Calculations on CuIrZr [Cmcm] with PBEsol yield an average DOS within approximately ±0.2 eV of the Fermi level of 0.598 states/eV per atom, a G_Hill of 68.31 GPa, a Young's modulus (Voigt–Reuss–Hill average) of 183.3 GPa, a Hill-averaged Poisson ratio of 0.342, an isotropic aggregate VP of 4.870 km/s and a vt (polycrystal) of 2.387 km/s.

With HSE06, we obtain for the (010) surface of Sn5CdSe6 [C2/m] (18.8 Å slab) a VBM depth below vacuum of 4.57 eV.

Calculations on ordered In0.2Ga0.8As [I-4m2] with SevenNet-l3i5 (machine-learned potential) yield a G_Hill of 28.02 GPa, a Young's modulus (Voigt–Reuss–Hill average) of 72.23 GPa, a C11 of 98.54 GPa, a C12 of 30.58 GPa, a C13 of 43.14 GPa and a C33 of 82.97 GPa.

Calculations on HfZr2Ga2 [P4/mbm] with r2SCAN+SOC yield an average DOS within approximately ±0.2 eV of the Fermi level of 1.078 states/eV per atom.